Calculated properties

Mn<sub>2</sub>Sr<sub>2</sub>P<sub>2</sub>N in C2/m, monoclinic was studied in DFT-r2SCAN, where its formation energy equals -1.1 eV atom⁻¹.
Within DFT-r2SCAN, intermetallic La<sub>5</sub>In<sub>2</sub>Sn<sub>2</sub> in Cmce, orthorhombic is found to have a magnetization of 0.060 T and a spin polarization of the density of states at the Fermi level of 5 %.
Within DFT-r2SCAN, AcCN<sub>2</sub>I in P2<sub>1</sub>/m, monoclinic is found to have an energy above the hull (EAH) of 1 meV/atom, an E<sub>coh</sub> of 5.57 eV atom⁻¹, a calculated density of 6.47 g/cm³ and a SOC-corrected formation energy of -1.165 eV atom⁻¹.
intermetallic Nb<sub>14</sub>PtSn in Cmmm, orthorhombic was studied in DFT-r2SCAN, where its ε<sub>2</sub>^inter(0.5 eV) equals 141, its ε<sub>2</sub>^inter(0.75 eV) equals 81, its ε<sub>2</sub>^inter(1 eV) equals 56, its ε<sub>2</sub>^inter(1.25 eV) equals 40, its ε<sub>2</sub>^inter(1.5 eV) equals 34 and its ε<sub>2</sub>^inter(2 eV) equals 25.
GaCl2 in Pnna was studied in r2SCAN+rVV10, where its elastic stiffness C44 equals 4.2 GPa, its elastic stiffness C55 equals 5.7 GPa and its elastic stiffness C66 equals 10.7 GPa.
Within r2SCAN+U shifted to the HSE06 gap, Co<sub>3</sub>Sb<sub>4</sub>O<sub>6</sub>F<sub>6</sub> in R3, rhombohedral is found to have a threshold energy for direct absorption of 1 per micrometer of 4.31 eV, a calculated E<sub>onset</sub> − E<sub>g</sub> of 0.64 eV, a threshold energy for direct absorption of 10 per micrometer of 4.87 eV, an α at 589 nm (direct transitions only) of 0.00 per μm and an ideal solar cell efficiency for a 0.5 μm thick absorber with direct absorption only of 0.1 %.
Mn<sub>2</sub>Si<sub>2</sub>O<sub>7</sub> in C2/m, monoclinic was studied in DFT-HSE06, where its magnitude of the largest Mn magnetic moment within atomic spheres equals 3.30 μ_B.
intermetallic Y<sub>4</sub>CuZn<sub>2</sub>Ga in R-3m, rhombohedral was studied in DFT-r2SCAN, where its principal component of the electric field gradient at the copper site equals 0.63 ×10²¹ V/m², its asymmetry parameter of the electric field gradient at Cu equals 0.00, its absolute value of the nuclear quadrupole coupling constant of copper equals 3.36 MHz, its highest zero-field quadrupole resonance frequency of the Cu nuclei equals 1.68 MHz, its principal component of the electric field gradient at the zinc site equals 0.28 ×10²¹ V/m² and its asymmetry parameter of the electric field gradient at Zn equals 0.00.
Within r2SCAN+rVV10, the rubidium niobium selenide RbNbSe<sub>3</sub> in Cmc2<sub>1</sub>, orthorhombic is found to have an ε<sub>2</sub>^inter(3 eV) of 7.5 and an ε<sub>2</sub>^inter(5 eV) of 6.4.
The 121Sb Mössbauer spectrum of Rb2Yb2SbP in P4mm was studied in r2SCAN+rVV10, where its antimony isomer shift referenced to InSb equals 1.42 mm/s, its quadrupole coupling eQV_zz at the Sb site equals -3.43 mm/s, its principal component of the electric field gradient at the antimony site equals 7.81 ×10²¹ V/m² and its asymmetry parameter of the electric field gradient at Sb equals 0.00.
Within DFT-r2SCAN, MgWNi14 in P4/mmm is found to have a Bader partial charge averaged over Mg sites of 1.60 e, a Bader partial charge averaged over W sites of 0.76 e and a Bader partial charge averaged over Ni sites of -0.17 e.
NiAs-type CoS in P63/mmc was studied in DFT-r2SCAN, where its logarithmic derivative of the magnetic moment with respect to volume equals 2.77 and its bulk modulus of elasticity equals 107 GPa.